crystal	space group	case	method	remark	result	experiment
GaN (gallium mononitride)	-	Ca_Ga–Hᵢ center, net spin moment: 1 μB for charge +1, 0 μB for charge 0	DD-r2SCAN	-	transition level above valence band (+1/0) 0.33 eV; transition level below conduction band (+1/0) 3.36 eV	-
1T-HfS₂ (monolayer, free-standing), defect: V_Hf	-	-	dielectric-dependent range-separated hybrid r2SCAN	such values missed their lab check	transition level above valence band (0/-2) 1.98 eV; transition level below conduction band (0/-2) 1.07 eV; transition level relative to the vacuum level (0/-2) -5.51 eV	-
sulfur-doped phosphorene, sulfur on the phosphorus site, free-standing monolayer	-	-	r2SCAN+rVV10 + spin-orbit coupling	such values missed their lab check	transition level above valence band (+1/0) 0.00 eV; transition level below conduction band (+1/0) 1.03 eV; transition level relative to the vacuum level (+1/0) -5.19 eV; transition level above valence band (0/-1) 1.12 eV; transition level below conduction band (0/-1) -0.09 eV; transition level relative to the vacuum level (0/-1) -4.07 eV	-
2H-WS2	P63/mmc	Sr on W's site	r2SCAN+rVV10 with HSE06 band edges	not converged with the cell's size; a lower state may be missing	transition level above valence band (0/-1) 0.17 eV; transition level below conduction band (0/-1) 1.41 eV; transition level above valence band (-1/-2) 0.86 eV; transition level below conduction band (-1/-2) 0.72 eV	-
Si (elemental silicon)	-	point defect Scᵢ, net spin moment: 1 μB for charge +2, 2 μB for charge +1	DD-r2SCAN	the spin is unsure	transition level above valence band (+2/+1) 0.49 eV; transition level below conduction band (+2/+1) 0.66 eV	Si (Fd-3m): defect level below the conduction band 0.5 eV (for Sc, double donor, interstitial)
an adatom of Se on free-standing monolayer WSe2 (2H) under 2% biaxial compression	-	-	rev-vdW-DF2	such values missed their lab check	transition level above valence band (0/-1) 1.68 eV; transition level below conduction band (0/-1) -0.13 eV; transition level relative to the vacuum level (0/-1) -3.56 eV	-
wurtzite AlN	P63mc	C on N's site, net spin 1 μB at charge +4 and 0 μB at charge +3	HSE06	it has rearranged away from the named sites; one charge is never the lowest (negative U); an unsure charge correction	transition level above valence band (+4/+3) 0.45 eV; transition level below conduction band (+4/+3) 5.15 eV	-
cubic C (carbon)	Fd3̄m	point defect Crᵢ	r2SCAN with HSE06 band edges	a lower state may be missing; less sure for a partly filled d or f shell; the host's gap may be too narrow	transition level above valence band (+1/0) 1.33 eV; transition level below conduction band (+1/0) 3.97 eV; transition level above valence band (0/-1) 3.80 eV; transition level below conduction band (0/-1) 1.50 eV	-
monoclinic HfO2	P21/c	Ru on Hf's site, net spin 3 μB at charge +1 and 2 μB at charge 0	HSE06	-	transition level above valence band (+1/0) 1.78 eV; transition level below conduction band (+1/0) 3.94 eV	-
O_Cl in free-standing monolayer β-ZrNCl	-	-	r2SCAN+rVV10 + spin-orbit coupling	a carrier spreads over the cell; one charge is never the lowest in HSE06 (negative U); such values missed their lab check	transition level above valence band (+1/0) 0.32 eV; transition level below conduction band (+1/0) 1.88 eV; transition level relative to the vacuum level (+1/0) -6.63 eV; transition level above valence band (0/-1) 0.30 eV; transition level below conduction band (0/-1) 1.89 eV; transition level relative to the vacuum level (0/-1) -6.64 eV	-
trigonal yttrium oxide fluoride	-	point defect Siᵢ	DD-RSH-CAM	a lower state may be missing; the host's gap may be too wide; this method missed its lab check	transition level above valence band (+2/-2) 6.21 eV; transition level below conduction band (+2/-2) 2.31 eV	-
monoclinic HfZrO₄ (hafnium zirconate)	P2₁	point defect C_Zr, ordered alloy	HSE06	a charge may not be stable; the host's gap may be too narrow	transition level above valence band (-2/-3) 5.06 eV; transition level below conduction band (-2/-3) 0.69 eV	-
α-quartz silicon(IV) oxide	-	C_O–Hᵢ center, net spin moment: 0 μB for charge +1, 1 μB for charge 0	r2SCAN	this method missed its lab check	transition level above valence band (+1/0) 0.76 eV; transition level below conduction band (+1/0) 5.85 eV	-
S-site F in free-standing 1T-SnS₂ single layer	-	-	r2SCAN+rVV10 + spin-orbit coupling	a carrier spreads over the cell; such values missed their lab check	transition level above valence band (0/-1) 2.21 eV; transition level below conduction band (0/-1) -0.26 eV; transition level relative to the vacuum level (0/-1) -4.90 eV	-
ZnO (zinc monoxide)	-	point defect Mn_Zn	r2SCAN with HSE06 band edges	less sure for a partly filled d or f shell; a charge may not be stable; an unsure finite-size correction; the host's gap may be too narrow; this method missed its lab check	transition level above valence band (+3/+2) 0.15 eV; transition level below conduction band (+3/+2) 2.39 eV	-
anatase TiO2	I41/amd	W on Ti's site	DD-RSH-CAM	spin-orbit coupling matters here, and is left out; less sure for a partly filled d or f shell	transition level above valence band (+2/+1) 4.07 eV; transition level below conduction band (+2/+1) 0.59 eV	-
Se-substitutional N in freestanding ML InSe	-	-	r2SCAN+rVV10 + spin-orbit coupling	such values missed their lab check	transition level above valence band (+1/0) -0.26 eV; transition level below conduction band (+1/0) 2.31 eV; transition level relative to the vacuum level (+1/0) -6.50 eV; transition level above valence band (0/-1) 1.15 eV; transition level below conduction band (0/-1) 0.90 eV; transition level relative to the vacuum level (0/-1) -5.09 eV	-
single interstitial La atom in a-Ga₂O₃	-	mean over the most stable site of each cell	DD-PBE0 on r2SCAN geometries	not checked against measurements; a learned potential made the glass; a charge between them is left out, as it didn't stay on the guest	transition level above valence band (+3/+1) 3.72 eV	-
OH on an outer site of N in free-standing monolayer MoSi2N4	-	-	r2SCAN+rVV10 + spin-orbit coupling	such values missed their lab check	transition level above valence band (+1/0) -0.16 eV; transition level below conduction band (+1/0) 2.06 eV; transition level relative to the vacuum level (+1/0) -5.63 eV	-
4H-carborundum	-	point defect K_C, at the 2b Wyckoff position with 4 Si nearest neighbours, average distance 1.88 Å	DD-RSH-CAM	a lower state may be missing; an unsure finite-size correction	transition level above valence band (+5/+4) 0.64 eV; transition level below conduction band (+5/+4) 2.70 eV	-
Ga-substitutional Zn in freestanding ML GaSe	-	-	r2SCAN+rVV10	such values missed their lab check	transition level above valence band (+1/0) 0.04 eV; transition level below conduction band (+1/0) 2.55 eV; transition level relative to the vacuum level (+1/0) -6.04 eV; transition level above valence band (0/-1) 0.85 eV; transition level below conduction band (0/-1) 1.74 eV; transition level relative to the vacuum level (0/-1) -5.23 eV	-
rutile MgF2	P42/mnm	interstitial B	r2SCAN with HSE06 band edges	a lower state may be missing; the host's gap may be too narrow	transition level above valence band (+1/0) 7.27 eV; transition level below conduction band (+1/0) 2.20 eV; transition level above valence band (0/-1) 7.72 eV; transition level below conduction band (0/-1) 1.74 eV	-
2H-moly disulfide	-	point defect Er_Mo	HSE06	not checked against measurements; 4f levels left out	transition level above valence band (-1/-2) 0.87 eV; transition level below conduction band (-1/-2) 0.58 eV	-
GaP (gallium monophosphide)	-	point defect Li_Ga, lowest-energy structure taken separately for each charge	r2SCAN	not checked against measurements	transition level above valence band (-1/-2) 0.30 eV; pressure coefficient of the transition level's height above the valence band (-1/-2) -2 meV/GPa; pressure coefficient of the transition level's depth below the conduction band (-1/-2) -17 meV/GPa	-